Calculated properties

N on O's site next to a vacancy of Al in theta-Al2O3 (C2/m) (charge +1, spin 1/2, on the Al site with 4 O at a mean 1.77 Å and the O site with 3 Al at a mean 1.83 Å, about C1 symmetry, nucleus: O with 3 Al at 1.74 to 1.90 Å, 2.63 Å from the atom with the most spin) was studied in HSE06, where its principal ¹⁷O hyperfine value (smallest in size) equals -5.06 MHz, its principal ¹⁷O hyperfine value (middle in size) equals -5.14 MHz, its principal ¹⁷O hyperfine value (largest in size) equals -14.5 MHz and its core-polarization part of the isotropic ¹⁷O hyperfine coupling equals 2.12 MHz.